First-principles data

Compound	Symmetry	Method	Result
P₄TaV	Cm, no. 8	r2SCAN meta-GGA	average Bader charge of Ta 1.54 e; average Bader charge of V 1.25 e; average Bader charge of P -0.70 e
As₂CdCsPb	C2/m, no. 12	r²SCAN+rVV10	average Bader charge of Cs 0.71 e; average Bader charge of Cd 0.48 e; average Bader charge of Pb 0.35 e; average Bader charge of As -0.77 e
AgAuRhSc	Pmmm, no. 47	r2SCAN meta-GGA	average Bader charge of Sc 1.65 e; average Bader charge of Rh -0.65 e; average Bader charge of Ag -0.19 e; average Bader charge of Au -0.81 e
BiCe₂H₃	C2/m, no. 12	r2SCAN meta-GGA	average Bader charge of Ce 1.65 e; average Bader charge of Bi -1.37 e; average Bader charge of H -0.64 e
Cu₂F₈KSn	P-1, no. 2	r²SCAN+U	average Bader charge of K 0.91 e; average Bader charge of Cu 1.13 e; average Bader charge of Sn 2.83 e; average Bader charge of F -0.75 e
BiCuS₂	Pm, no. 6	r2SCAN meta-GGA	average Bader charge of Bi 1.23 e; average Bader charge of Cu 0.54 e; average Bader charge of S -0.88 e
Na2InGaF6	R3	r2SCAN meta-GGA	average Bader charge of Na 0.90 e; average Bader charge of In 0.94 e; average Bader charge of Ga 2.18 e; average Bader charge of F -0.82 e
C₁₁H₁₀ClN₃O	P-1, no. 2	r²SCAN+rVV10	average Bader charge of C 0.21 e; average Bader charge of H 0.08 e; average Bader charge of O -1.20 e; average Bader charge of N -0.55 e; average Bader charge of Cl -0.24 e
Ca₅CdSe₆	C2/m, no. 12	r²SCAN+rVV10	average Bader charge of Ca 1.50 e; average Bader charge of Cd 0.94 e; average Bader charge of Se -1.40 e
MnTe₃V	P2₁/m, no. 11	r²SCAN+rVV10	average Bader charge of Mn 0.92 e; average Bader charge of V 1.11 e; average Bader charge of Te -0.68 e
BiP₅Sc₇	Cmcm, no. 63	r2SCAN meta-GGA	average Bader charge of Sc 1.57 e; average Bader charge of Bi -1.70 e; average Bader charge of P -1.85 e
Ac₃N₆PaSr₂	C2/m, no. 12	r2SCAN meta-GGA	average Bader charge of Sr 1.45 e; average Bader charge of Ac 1.90 e; average Bader charge of Pa 2.48 e; average Bader charge of N -1.85 e
Al₃AuSc₃Si₂	P-62m, no. 189	r2SCAN meta-GGA	average Bader charge of Sc 1.48 e; average Bader charge of Au -3.53 e; average Bader charge of Al 1.43 e; average Bader charge of Si -2.61 e
Gd₃Pd₂	P2₁/c, no. 14	r2SCAN meta-GGA	average Bader charge of Gd 1.14 e; average Bader charge of Pd -1.71 e
La3YCu2O8	P4mm	r²SCAN+U	average Bader charge of La 2.10 e; average Bader charge of Y 2.23 e; average Bader charge of Cu 1.04 e; average Bader charge of O -1.33 e
BaO₃V	Pm-3m, no. 221	r²SCAN+U	average Bader charge of Ba 1.58 e; average Bader charge of V 2.16 e; average Bader charge of O -1.25 e
Br₄Rb₂Zn	P2₁/c, no. 14	r²SCAN+rVV10	average Bader charge of Rb 0.86 e; average Bader charge of Zn 1.00 e; average Bader charge of Br -0.68 e
Ag₄LaY₃	P4/mmm, no. 123	r2SCAN meta-GGA	average Bader charge of La 1.31 e; average Bader charge of Y 1.58 e; average Bader charge of Ag -1.51 e
EuFeOSe	P4/nmm, no. 129	r2SCAN meta-GGA	average Bader charge of Eu 1.83 e; average Bader charge of Fe 0.64 e; average Bader charge of O -1.33 e; average Bader charge of Se -1.14 e
Li₄S₈Ti₃	R-3m, no. 166	r2SCAN meta-GGA	average Bader charge of Li 0.89 e; average Bader charge of Ti 1.90 e; average Bader charge of S -1.16 e
Mo₃O₈ScZn	Cc, no. 9	r²SCAN+U	average Bader charge of Zn 1.36 e; average Bader charge of Sc 2.14 e; average Bader charge of Mo 2.18 e; average Bader charge of O -1.26 e
CdHo₄Rh	F-43m, no. 216	r2SCAN meta-GGA	average Bader charge of Ho 0.97 e; average Bader charge of Rh -2.44 e; average Bader charge of Cd -1.41 e
Al₄FeRu₅	P4/mmm, no. 123	r2SCAN meta-GGA	average Bader charge of Fe 0.56 e; average Bader charge of Ru -1.76 e; average Bader charge of Al 2.06 e
Cs8AmO6	R-3	r²SCAN+rVV10	average Bader charge of Cs 0.72 e; average Bader charge of Am 2.26 e; average Bader charge of O -1.34 e